{"formula": "Ga4O7Sn", "sg": "Pmn21, no. 31", "xc": "HSE06 hybrid DFT", "computed energy gap [eV]": 3.9}
{"formula": "AlBe2F14H4InNNa2Tl3", "sg": "P1, no. 1", "xc": "HSE06 hybrid DFT", "computed energy gap [eV]": 4.5}
{"formula": "MoPt3Sb12", "sg": "R-3, no. 148", "xc": "HSE06 hybrid DFT", "computed energy gap [eV]": 0.0}
{"formula": "FePaSb", "sg": "F-43m, no. 216", "xc": "r2SCAN meta-GGA", "computed energy gap [eV]": 0.2}
{"formula": "BBeIr", "sg": "Pnma, no. 62", "xc": "HSE06 hybrid DFT", "computed energy gap [eV]": 0.0}
{"formula": "BiLaO3", "sg": "R3c, no. 161", "xc": "HSE06 hybrid DFT", "computed energy gap [eV]": 4.5}
{"formula": "Ti4MoAl", "sg": "Cmmm", "xc": "r2SCAN meta-GGA", "computed energy gap [eV]": 0.0}
{"formula": "NaZn2(HPO4)(PO4)", "sg": "P-1", "xc": "HSE06 hybrid DFT", "computed energy gap [eV]": 6.1}
{"formula": "BeAlF5", "sg": "C2/c", "xc": "DD-r2SCANH", "computed energy gap [eV]": 15.2}
{"formula": "AsCsInSb3", "sg": "P1, no. 1", "xc": "HSE06 hybrid DFT", "computed energy gap [eV]": 1.6}
{"formula": "ordered Cs2TeSe1.5S0.5", "sg": "Pm, no. 6", "xc": "DD-RSH-CAM with spin-orbit coupling", "computed energy gap [eV]": 1.9}
{"formula": "ordered Na0.5Li0.5VMoO6", "sg": "R3, no. 146", "xc": "DD-r2SCANH with spin-orbit coupling", "computed energy gap [eV]": 4.0}
{"formula": "Ti3O3F6·H2O", "sg": "Cmm2, no. 35", "xc": "r2SCANh", "computed energy gap [eV]": 3.8}
{"formula": "ordered AgIn0.5Al0.5Te2", "sg": "Pmn21, no. 31", "xc": "HSE06 hybrid DFT", "computed energy gap [eV]": 1.1}
{"formula": "ordered In0.5Ga0.5P", "sg": "F-43m, no. 216", "xc": "HSE06 hybrid DFT", "computed energy gap [eV]": 1.5, "expt.": "In0.5Ga0.5P (phase not stated): band gap = 1.8 eV"}
{"formula": "CoFeH2O4", "sg": "C2/m, no. 12", "xc": "HSE06 hybrid DFT", "computed energy gap [eV]": 2.7}
{"formula": "Mg2WMoN4", "sg": "P-6m2", "xc": "r2SCAN meta-GGA", "computed energy gap [eV]": 0.7}
{"formula": "Ga3O12Rh5", "sg": "R3, no. 146", "xc": "HSE06 hybrid DFT", "computed energy gap [eV]": 3.1}
{"formula": "O5V2", "sg": "P4/n, no. 85", "xc": "HSE06 hybrid DFT", "computed energy gap [eV]": 2.6, "expt.": "O5V2 (phase not stated): optical gap = 2.2 eV (undoped)"}
{"formula": "N3Ti", "sg": "P4/mmm, no. 123", "xc": "r2SCAN meta-GGA", "computed energy gap [eV]": 0.0}
{"formula": "As6Mg2SSi3Zn2", "sg": "P1, no. 1", "xc": "r2SCANh", "computed energy gap [eV]": 2.4}
{"formula": "CTc4", "sg": "R-3m, no. 166", "xc": "r2SCAN meta-GGA", "computed energy gap [eV]": 0.0}
{"formula": "BeCrLuO4", "sg": "Pnma, no. 62", "xc": "HSE06 hybrid DFT", "computed energy gap [eV]": 5.0}
{"formula": "InMoO6Sc", "sg": "Pbcn, no. 60", "xc": "r2SCANh", "computed energy gap [eV]": 3.3}